DFT results

## Na4CrF6 (P4/mmm)
r2SCANh results
theoretical minimum direct band gap: 2.87 eV
ρ: 2.35 g/cm³